{"formula": "beta-NiMn", "case": "+2% strain along the [001] axis, no transverse cell relaxation", "xc": "v2-sregTM", "density of states within about 0.2 eV of the Fermi level [states/eV per atom]": 0.731, "mean Fermi velocity [10⁵ m/s]": 3.242, "spin polarisation near the Fermi level [%]": -58.35, "largest spin moment on one atom [μB]": 3.563}
{"formula": "Au4Cu3", "sg": "I4/mmm", "xc": "PBEsol", "density of states within about 0.2 eV of the Fermi level [states/eV per atom]": 0.302}
{"formula": "molybdenum diphosphide", "sg": "C2/m", "case": "+1.2% [001] uniaxial strain", "xc": "rev-vdW-DF2", "density of states within about 0.2 eV of the Fermi level [states/eV per atom]": 0.234}
{"formula": "In2B3NSb4", "sg": "R3m", "xc": "WC", "density of states within about 0.2 eV of the Fermi level [states/eV per atom]": 0.275}
{"formula": "CoMn", "sg": "P3m1", "case": "under biaxial strain of -2.4% in the (10-10) plane", "xc": "r2SCAN-L", "density of states within about 0.2 eV of the Fermi level [states/eV per atom]": 1.185, "mean Fermi velocity [10⁵ m/s]": 2.634, "spin polarisation near the Fermi level [%]": -4.38, "largest spin moment on one atom [μB]": 1.365}
{"formula": "MoCo2Ti", "sg": "I4/mmm", "case": "2.5 GPa", "xc": "WC", "density of states within about 0.2 eV of the Fermi level [states/eV per atom]": 1.133, "mean Fermi velocity [10⁵ m/s]": 3.301}
{"formula": "Zr2Mn3In", "sg": "R-3m", "case": "at 5 GPa", "xc": "BLYP", "density of states within about 0.2 eV of the Fermi level [states/eV per atom]": 1.080}
{"formula": "Ba6MgAg", "sg": "I4/mmm", "xc": "LDA", "density of states within about 0.2 eV of the Fermi level [states/eV per atom]": 1.310}
{"formula": "Co3PtCu3", "sg": "R3m", "xc": "r2SCAN", "density of states within about 0.2 eV of the Fermi level [states/eV per atom]": 0.685, "spin polarisation near the Fermi level [%]": -58.57, "largest spin moment on one atom [μB]": 1.971}
{"formula": "Hf3Co2Cu2", "sg": "I4/mmm", "case": "at 3 GPa", "xc": "r2SCAN", "density of states within about 0.2 eV of the Fermi level [states/eV per atom]": 0.658, "spin polarisation near the Fermi level [%]": -24.40}
{"formula": "Ag2Ni", "sg": "P-3m1", "case": "keeping the Pt2Ni lattice", "xc": "HSE06", "density of states within about 0.2 eV of the Fermi level [states/eV per atom]": 0.414, "mean Fermi velocity [10⁵ m/s]": 7.014}
{"formula": "TaNbPt3", "sg": "P4mm", "xc": "PBEsol", "density of states within about 0.2 eV of the Fermi level [states/eV per atom]": 0.562}
{"formula": "Hf3PdNi2", "sg": "P4/mmm", "xc": "PBEsol", "density of states within about 0.2 eV of the Fermi level [states/eV per atom]": 0.954, "shear modulus (Hill average) [GPa]": 36.63, "Young's modulus (Hill average) [GPa]": 102.3, "elastic constant C11 [GPa]": 195.5, "elastic constant C12 [GPa]": 141.5, "elastic constant C13 [GPa]": 150.8}
{"formula": "Mo4AlGeC2", "sg": "P-6m2", "xc": "SCAN", "density of states within about 0.2 eV of the Fermi level [states/eV per atom]": 0.524}
{"formula": "Cu7Ge", "sg": "Fm-3m", "xc": "rMS-RPBEl", "remark": "doubtful", "density of states within about 0.2 eV of the Fermi level [states/eV per atom]": 0.289}
{"formula": "Hf2FeN", "sg": "R-3m", "xc": "r2SCAN", "density of states within about 0.2 eV of the Fermi level [states/eV per atom]": 0.480, "mean Fermi velocity [10⁵ m/s]": 3.105, "spin polarisation near the Fermi level [%]": 40.28, "largest spin moment on one atom [μB]": 2.071}
{"formula": "VRuCoPt", "sg": "Pmmm", "xc": "r2SCAN", "density of states within about 0.2 eV of the Fermi level [states/eV per atom]": 0.572, "mean Fermi velocity [10⁵ m/s]": 4.256, "shear modulus (Hill average) [GPa]": 175.3, "Young's modulus (Hill average) [GPa]": 436.9, "Poisson's ratio (Hill average)": 0.246, "longitudinal speed of sound in a polycrystal [km/s]": 6.296}
{"formula": "Pd6Te", "sg": "R-3m", "xc": "PBEsol", "density of states within about 0.2 eV of the Fermi level [states/eV per atom]": 0.672, "elastic constant C11 [GPa]": 272.4, "elastic constant C12 [GPa]": 155.7, "elastic constant C13 [GPa]": 110.4, "elastic constant C33 [GPa]": 313.6, "elastic constant C44 [GPa]": 24.72}
{"formula": "Nb5WCo4", "sg": "P4/mmm", "xc": "PBEsol", "density of states within about 0.2 eV of the Fermi level [states/eV per atom]": 1.114}
{"formula": "SnGe3S4", "sg": "Pmmm", "case": "at 1.5 GPa", "xc": "LDA", "density of states within about 0.2 eV of the Fermi level [states/eV per atom]": 0.033}
{"formula": "Hf3Co3GeSi2", "sg": "P-6", "xc": "PBEsol", "density of states within about 0.2 eV of the Fermi level [states/eV per atom]": 0.676}
{"formula": "Pd4CuAu", "sg": "C2/m", "xc": "optB86b-vdW", "density of states within about 0.2 eV of the Fermi level [states/eV per atom]": 1.382}
{"formula": "YFO", "sg": "Imma", "xc": "BEEF-vdW", "density of states within about 0.2 eV of the Fermi level [states/eV per atom]": 0.657, "spin polarisation near the Fermi level [%]": -52.25, "largest spin moment on one atom [μB]": 3.282}
{"formula": "CoMnNi4", "sg": "Pm", "case": "keeping the CoPtNi4 lattice", "xc": "r2SCAN", "density of states within about 0.2 eV of the Fermi level [states/eV per atom]": 0.884, "spin polarisation near the Fermi level [%]": -64.37, "largest spin moment on one atom [μB]": 3.675}
{"formula": "Ru7Co", "sg": "Fm-3m", "case": "under biaxial strain of -1.6% in the (001) plane", "xc": "r2SCAN", "density of states within about 0.2 eV of the Fermi level [states/eV per atom]": 1.000, "energy relative to the unstrained cell [meV/atom]": 11.87, "mean in-plane stress, positive in tension [GPa]": -9.293}
{"formula": "FeV2S6", "sg": "C2/m", "case": "-1% [010] uniaxial strain", "xc": "rev-vdW-DF2", "density of states within about 0.2 eV of the Fermi level [states/eV per atom]": 0.422, "energy relative to the unstrained cell [meV/atom]": 0.875, "uniaxial stress, positive in tension [GPa]": -1.582}
{"formula": "FeIr3", "sg": "Pm-3m", "xc": "r2SCAN", "remark": "not the ground state; doubtful", "density of states within about 0.2 eV of the Fermi level [states/eV per atom]": 1.076, "mean Fermi velocity [10⁵ m/s]": 5.349, "shear modulus (Hill average) [GPa]": 243.5, "Young's modulus (Hill average) [GPa]": 596.0, "elastic constant C11 [GPa]": 609.1, "elastic constant C12 [GPa]": 234.9}
{"formula": "HfNb2WC3", "sg": "R3m", "xc": "vdW-DF", "density of states within about 0.2 eV of the Fermi level [states/eV per atom]": 0.434}
{"formula": "Hf2VSi2Ge", "sg": "Cmmm", "xc": "r2SCAN", "density of states within about 0.2 eV of the Fermi level [states/eV per atom]": 0.596}
{"formula": "La2LuNiAl3Ge2", "sg": "Amm2", "case": "+1% [010] uniaxial strain", "xc": "PBEsol", "density of states within about 0.2 eV of the Fermi level [states/eV per atom]": 0.489, "energy relative to the unstrained cell [meV/atom]": 0.310, "uniaxial stress, positive in tension [GPa]": 0.506}
{"formula": "cadmium monoxide", "sg": "Fm-3m", "case": "under biaxial strain of +2% in the (001) plane", "xc": "LDA", "density of states within about 0.2 eV of the Fermi level [states/eV per atom]": 0.178, "mean Fermi velocity [10⁵ m/s]": 2.409, "energy relative to the unstrained cell [meV/atom]": 6.776, "mean in-plane stress, positive in tension [GPa]": 4.062}
{"formula": "LaTiZr6", "sg": "P-6m2", "xc": "LDA", "density of states within about 0.2 eV of the Fermi level [states/eV per atom]": 1.054}